| crystal | symmetry | functional | ΔEf [eV atom⁻¹] |
|---|---|---|---|
| ordered AlSb0.75As0.25 | I-42m | r2SCAN+rVV10 | -0.31 |
| Cu5V2O10 | P21/c | r2SCAN+U | -1.44 |